r²SCAN+rVV10 run on monoclinic HfO2(-111) after chlorination, carrying 2.3 terminal Cl/nm² and 6.9 bridging Cl/nm², etch step *HfCl2 + *O + HF(g) + H2O(g) → *HfCl2-F + *O-H + H2O(g) (HF splitting its H-F bond over HfCl2 and O, with H2O as the proton's relay), at a site where one Hf atom starts bonded to O at 1.98, O at 2.03, O at 2.06, O at 2.17, O at 2.31, Cl at 2.42, Cl at 2.73 Å, 1.31 nm² cell (remark: includes the strain of a crowded layer) finished: hafnium-fluorine distance in the transition-state geometry, for the bond that forms = 2.00 Å, O-H distance at the transition state (a bond that the reaction forms, shorter of two) = 1.00 Å, O-H distance at the transition state (a bond that the reaction forms, longer of two) = 1.24 Å, r(F-H) at the TS, bond broken = 1.64 Å, r(O-H) at the TS, bond broken = 1.22 Å, ω_imag at the TS, lower bound on its absolute value = 519 cm-1
r²SCAN+rVV10 run on (0001)-oriented β-Si3N4 covered by NH2 and NH species at respective areal densities of 6.0 and 6.0 per nm², etch step (*N)2(*NH)Hf(NH2) + HF(g) + H2O(g) → (*N)2(*NH)HfF + H2O(g) + NH3(g) (HF replacing NH2, with H2O as the proton's relay; Hf in place of the reacting Si atom; the site also has a dative bond to *NH), cell area 1.50 nm² (remark: the saddle covers only a later part of the step; the saddle may be that of another motion) finished: Hf-F distance at the transition state (a bond that the reaction forms) = 2.00 Å, O-H distance at the transition state (a bond that the reaction forms) = 0.97 Å, N-H distance at the transition state (a bond that the reaction forms) = 1.02 Å, scissile F–H bond length in the transition structure = 1.84 Å, scissile O–H bond length in the transition structure = 2.29 Å, scissile Hf–N bond length in the transition structure = 3.38 Å
r²SCAN+rVV10 run on single-silanol-terminated (101) surface of α-cristobalite SiO2 with a hydroxyl density of 4.9 nm⁻², etch step (*O)2HfF2 + HF(g) → (*O)HfF3 + *OH (HF breaking the Hf-O back bond; once the site has reacted with 1 HF; Hf in place of the reacting Si atom; the site also has a dative bond to *OH), cell area 1.63 nm² (remark: the saddle covers only part of the step) finished: Hf-F distance at the transition state (a bond that the reaction forms) = 2.19 Å, O-H distance at the transition state (a bond that the reaction forms) = 1.28 Å, scissile F–H bond length in the transition structure = 1.11 Å, scissile Hf–O bond length in the transition structure = 2.11 Å, lower bound on the wavenumber of the unstable (imaginary) mode at the TS = 345 cm-1